DFT results

KClF6 [R-3, no. 148] by HISS => computed bandgap 4.91 eV
MgZn3Se4 [P-43m, no. 215], fixed MgZn3S4 cell by r2SCAN+D4 => static dielectric constant ε0 7.5
Ag2ZnPbTe4 [I-42m, no. 121], at a pressure of 3 GPa by DFT-PBEsol => lowest zone-center optical phonon frequency (negative if imaginary) 20.61 cm⁻¹
NbRuC [P3m1] by DFT-PBEsol => bulk modulus 243 GPa
MgGaAsO [Pca21, no. 29] by MACE-MPA-0 (machine-learned potential) => volume per atom 17.4 Å^3/atom
Zr2Si3C5 [I-4m2, no. 119] by BEEF-vdW => computed bandgap 0.00 eV
NaLi2Nb3O6 [Cm] by hybrid DFT (HSE06) => computed bandgap 2.42 eV
Ru2GaAl [Fm-3m] by DFT-PBEsol => λe-ph 0.378, mean free path le of conduction electrons at room temperature 7.043 nm